{"compound": "Ag2 Cu5 Pt1", "space_group": "Cm", "method": "HSE06", "mean density of states in a window of roughly ±0.4 eV centred on EF [states/eV per atom]": 0.243}
{"compound": "CuGa3Ge", "space_group": "P3121", "method": "r2SCAN", "mean density of states in a window of roughly ±0.4 eV centred on EF [states/eV per atom]": 0.303, "formation energy referenced to the P3121 phases of CuGe4 and CuGa4 [meV per atom]": -39.09}
{"compound": "Ba2 Co4 La2 O11", "space_group": "Pmmm", "system": "neutral Co-site vacancy (V_Co) (6-fold site), simulation box of 38 atoms", "method": "PBEsol", "mean density of states in a window of roughly ±0.4 eV centred on EF [states/eV per atom]": 0.639, "spin polarization near the Fermi level [%]": -65.78, "total magnetic moment per cell [Bohr magnetons]": 13.25, "largest single-site spin moment (m_max) [Bohr magnetons]": 1.738}
{"compound": "O6 Sb1 Sr3", "space_group": "R-3", "method": "AM05", "mean density of states in a window of roughly ±0.4 eV centred on EF [states/eV per atom]": 0.854}
{"compound": "Ag2 Ga1 Sc4 Zn1", "space_group": "R-3m", "method": "BEEF-vdW", "mean density of states in a window of roughly ±0.4 eV centred on EF [states/eV per atom]": 0.985}
{"compound": "La2CuO4", "space_group": "Cmce", "method": "r2SCAN+SOC", "mean density of states in a window of roughly ±0.4 eV centred on EF [states/eV per atom]": 0.139}
{"compound": "Bi2 Ni1", "space_group": "Pa-3", "system": "Bi-site Pb (Pb_Bi), 1 out of 16", "method": "MGGAC", "mean density of states in a window of roughly ±0.4 eV centred on EF [states/eV per atom]": 0.487}
{"compound": "Ta2MoZn", "space_group": "P4/mmm", "system": "neutral Ta-on-Zn antisite, 32-atom cell", "method": "HSEsol", "mean density of states in a window of roughly ±0.4 eV centred on EF [states/eV per atom]": 0.415}
{"compound": "PtCuBi2", "space_group": "P-3m1", "method": "optB88-vdW", "mean density of states in a window of roughly ±0.4 eV centred on EF [states/eV per atom]": 0.406}
{"compound": "NbPd5Ag2", "space_group": "I4/mmm", "system": "Pt substituting for Pd (next to 4 Ag, 2 Nb and 6 Pd), 1 in 20", "method": "optB88-vdW", "mean density of states in a window of roughly ±0.4 eV centred on EF [states/eV per atom]": 0.497}
{"compound": "K4 P2 Pt1", "space_group": "R-3m", "system": "K-site Ba (Ba_K) (6-fold site), 1 out of 16", "method": "HSE06", "remark": "doubtful: a missing or small moment may come from starting with too little spin, or none", "mean density of states in a window of roughly ±0.4 eV centred on EF [states/eV per atom]": 0.574}
{"compound": "Y2ZrN3", "space_group": "I4/mmm", "system": "neutral Zr vacancy, 30-atom cell", "method": "BEEF-vdW", "mean density of states in a window of roughly ±0.4 eV centred on EF [states/eV per atom]": 0.114}
{"compound": "Pt5 Ru3", "space_group": "P4/mmm", "system": "Ru-site Ag (Ag_Ru) (site 2 of 2), 8.33% Ag-doped", "method": "rMS-RPBEl", "mean density of states in a window of roughly ±0.4 eV centred on EF [states/eV per atom]": 1.249}
{"compound": "HfSnSe2Te2", "space_group": "P-3m1", "system": "neutral Te-on-Sn antisite, 24-atom cell", "method": "r2SCAN+D3(BJ)", "mean density of states in a window of roughly ±0.4 eV centred on EF [states/eV per atom]": 0.148}
{"compound": "3R-TaSe2", "method": "r2SCAN+D3(BJ)", "mean density of states in a window of roughly ±0.4 eV centred on EF [states/eV per atom]": 0.625}
{"compound": "Au8Ag2InGa", "space_group": "C2/m", "method": "PBEsol", "mean density of states in a window of roughly ±0.4 eV centred on EF [states/eV per atom]": 0.296, "formation energy referenced to the Cmmm phases of Au4AgGa and Au4AgIn [meV per atom]": 2.535}